CaO₆Ti₈ in P2/m, monoclinic
functional: r2SCAN
rigidity modulus: 106 GPa
tensile modulus: 260 GPa